First-principles data

h-BN (space group P63/mmc), Be-on-B substitution adjacent to a B monovacancy (Be_B–V_B), at the measured lattice, charge -1, spin 1/2, about C1 symmetry, nucleus: B with 3 N at 1.42 to 1.50 Å, 4.08 Å from the atom with the most spin / PBEsol on HSE06 geometries / isotropic hyperfine parameter a for ¹¹B 11.7 MHz / b(¹¹B) (A∥ = a + 2b) 1.96 MHz / e²qQ/h for ¹¹B 2.90 MHz / Voronoi spin population of the atom 0.011 electrons